First-principles data

Compound & Space group & Case & Theory & Remark & Result \\
\hline
interstitial O near the HfO2/GaN(0001) interface & - & 1.0 Å into the amorphous HfO2 from interface 1, the Ga face, (0001), of GaN against HfO2, bonded to 2 Ga + 1 N at charge +2, bonded to 1 Ga + 2 Hf at charge -2, Fermi level at the VBM of GaN, against O2 molecules & r²SCAN & one site in one model; the defect moves or rebonds away from this site; not checked against measurements & E_f (q = 0) 0.59 eV \\
bare (110)-oriented Ta & - & band of the C-H stretch of CH bonded to two C and Ru (5 modes per cell) at the reacting site after the step RuCp2 → Ru(C5H5)* + C5H5*, 1.2 nm² cell & GGA-PBEsol & the product may have lower forms & ⟨d⟩ of the stretching bonds 1.091 Å \\
SiCl4 adsorbed on Co/Si-terminated CoSi(100) precovered with 13.7 Si per nm² & - & 1.17 nm² cell & r²SCAN+rVV10//rev-vdW-DF2 & the same calculation in rev-vdW-DF2 missed its lab check on clean surfaces; the slab's lower magnetic state isn't used & E_ads (negative if bound) -0.45 eV \\
Pd2Si & P-62m & suspended 0.96 nm diameter [2-1-10]-oriented nanowire, 33 atoms per repeat, as Pd22Si11 & PBEsol + non-self-consistent spin-orbit coupling on rescaled r²SCAN geometries & partly reconstructed from the ideal cut & g(E_F), electronic density of states per atom at the Fermi level 0.801 states/(eV atom) \\
HfSiO4 & I41/amd & F-H pair (F_O–H_i), charge -1, spin 1/2, about C1 symmetry, nucleus: F with 1 Si at 1.98 Å, 1 H at 2.03 Å and 2 Hf at 2.25 to 2.26 Å, part of the defect, 2.26 Å from the atom with the most spin & PBEsol on HSE06 geometries & this charge is never the stable one; in a test radical the isotropic part was over 25% off the all-electron value & ¹⁹F isotropic hyperfine interaction A_iso 6.44 MHz; axial component b of the fluorine-19 hyperfine interaction (A∥ = a_iso + 2b) 21.7 MHz \\
hexagonal La2O3 & P-3m1 & N-N pair (N_O–N_O), charge +2, at a 6-fold site of O and a 4-fold site of O, Cs symmetry, local vibrational mode: the only one, mainly a stretch of N-N & HSE06 at r²SCAN's lattice & its lab check passed, but had no case like this & harmonic vibrational frequency 1553 cm⁻¹ \\
ZrO2 in the polar orthorhombic Pca2_1 structure with Sc replacing 6.25% of the cations and O vacancies on 1.56% (compensating) and 3.12% (uncompensated) of the O sites & - & stress-free, one quasi-random Zr30Sc2O61 cell, uniform polarization reversal with oxygen crossing the cation planes, through Pbcm & r²SCAN & not checked against measurements & polarisation switching barrier 141.2 meV per formula unit; energy of the switched state relative to the initial state, with the dopant sites unchanged 13.9 meV per formula unit; ½ΔP on switching, c-axis component 67.5 μC/cm2 \\
HfZrO4 & Pc & Sr-Ti pair (Sr_Hf–Ti_Hf), an ordered alloy, in its lowest form at each charge & HSE06 & the pair may not be bound; the supercell may bias an open shell's anisotropy; its two charges lie on unlike sites or axes; it may have changed its form; not checked against measurements & defect level E(-3/-4) − E_v, (001) biaxial strain of +2% 5.382 eV \\